Calculated properties

compound	symmetry	case	theory	remark	result
trigonal MgCu3S2Se2	P3m1, #156	-	DFT (LDA)	-	near-Fermi-level density of states (DOS, window half-width ≈ 0.2 eV) 0.709 states/eV per atom
TaNb3C2N2	R-3m	-1.6% biaxial strain in the (0001) plane	DFT-PBE	-	near-Fermi-level density of states (DOS, window half-width ≈ 0.2 eV) 0.429 states/eV per atom; E_strain 9.737 meV atom⁻¹; mean in-plane stress σ∥ (positive = tensile) -8.663 GPa
fcc indium	-	-	DFT (LDA)	-	near-Fermi-level density of states (DOS, window half-width ≈ 0.2 eV) 0.425 states/eV per atom; average Fermi velocity 15.11 10⁵ m/s
NiSi2	Fm-3m	-	PBE+SOC	-	near-Fermi-level density of states (DOS, window half-width ≈ 0.2 eV) 0.296 states/eV per atom; average Fermi velocity 6.589 10⁵ m/s
CuSnO2	P4mm	-	DFT (LDA)	doubtful: it relaxed to a cell whose proportions differ from the given one's by over 8%	near-Fermi-level density of states (DOS, window half-width ≈ 0.2 eV) 0.447 states/eV per atom; average Fermi velocity 3.450 10⁵ m/s
trigonal ordered SnS0.5Se0.5	P3m1, #156	on the lattice of Pb2SSe	DFT-PBEsol	-	near-Fermi-level density of states (DOS, window half-width ≈ 0.2 eV) 0.094 states/eV per atom
rhombohedral Ga4AlAs2Sb3	R3m, #160	-	DFT-r2SCAN	doubtful	near-Fermi-level density of states (DOS, window half-width ≈ 0.2 eV) 0.015 states/eV per atom
L10 AuCu	P4/mmm	+1% biaxial strain in the (001) plane, other dimensions held	DFT-r2SCAN	-	near-Fermi-level density of states (DOS, window half-width ≈ 0.2 eV) 0.287 states/eV per atom; mean in-plane stress σ∥ (positive = tensile) 3.163 GPa
tetragonal Na2Ti2Sb2O	I4/mmm, #139	+2.4% biaxial strain in the (110) plane	DFT-PBE	-	near-Fermi-level density of states (DOS, window half-width ≈ 0.2 eV) 0.508 states/eV per atom; spin polarisation near the Fermi level -3.25 %; maximum atom-resolved spin moment 0.159 Bohr magnetons; E_strain 5.084 meV atom⁻¹; mean in-plane stress σ∥ (positive = tensile) 1.789 GPa
Ag5CuSn2	Pmm2	+1% uniaxial strain along [010]	r²SCAN+D3(BJ)	-	near-Fermi-level density of states (DOS, window half-width ≈ 0.2 eV) 0.258 states/eV per atom
rhombohedral HfWTi3C5	R3m, #160	+1% uniaxial strain along [0001]	DFT-PBEsol	-	near-Fermi-level density of states (DOS, window half-width ≈ 0.2 eV) 0.226 states/eV per atom; E_strain 1.402 meV atom⁻¹; applied uniaxial stress (σ > 0 for tension) 4.494 GPa
hexagonal NiTaSe2Te2	P-6m2, #187	-	DFT-r2SCAN	-	near-Fermi-level density of states (DOS, window half-width ≈ 0.2 eV) 0.538 states/eV per atom
NbVN2	Pmm2	-	DFT-r2SCAN	-	near-Fermi-level density of states (DOS, window half-width ≈ 0.2 eV) 0.107 states/eV per atom; G_VRH 238.8 GPa; Hill-averaged Young's modulus 577.9 GPa
hexagonal NiSe	P63/mmc	-	DFT-PBEsol	-	near-Fermi-level density of states (DOS, window half-width ≈ 0.2 eV) 0.605 states/eV per atom
In4GaN2As3	R3m	-	DFT-PBEsol	-	near-Fermi-level density of states (DOS, window half-width ≈ 0.2 eV) 0.123 states/eV per atom
monoclinic CuZnS2	C2/m, #12	-	LDA (VWN)	-	near-Fermi-level density of states (DOS, window half-width ≈ 0.2 eV) 0.320 states/eV per atom; average Fermi velocity 5.903 10⁵ m/s
hexagonal AgInSb2	P-6m2, #187	-	DFT-r2SCAN	doubtful	near-Fermi-level density of states (DOS, window half-width ≈ 0.2 eV) 0.483 states/eV per atom
tetragonal Ca2BiNbO6	P4/mmm, #123	-	revPBE	doubtful	near-Fermi-level density of states (DOS, window half-width ≈ 0.2 eV) 0.121 states/eV per atom
GaSb	P4/mmm	-	SCAN	-	near-Fermi-level density of states (DOS, window half-width ≈ 0.2 eV) 0.427 states/eV per atom; average Fermi velocity 11.74 10⁵ m/s
omega-hafnium	-	-	DFT-PBEsol	-	near-Fermi-level density of states (DOS, window half-width ≈ 0.2 eV) 0.804 states/eV per atom; average Fermi velocity 3.544 10⁵ m/s
rock-salt LaAs	Fm-3m	-	revPBE	doubtful	near-Fermi-level density of states (DOS, window half-width ≈ 0.2 eV) 0.081 states/eV per atom
BiSbSe3	Immm	-	DFT-r2SCAN	-	near-Fermi-level density of states (DOS, window half-width ≈ 0.2 eV) 0.421 states/eV per atom
monoclinic PtPd3Ge4	Pm, #6	-3% biaxial strain in the (001) plane, other dimensions held	MS2	-	near-Fermi-level density of states (DOS, window half-width ≈ 0.2 eV) 0.277 states/eV per atom
trigonal Sn2S2SeTe	P3m1, #156	+1% biaxial strain in the (0001) plane	RPBE+D3	-	near-Fermi-level density of states (DOS, window half-width ≈ 0.2 eV) 0.236 states/eV per atom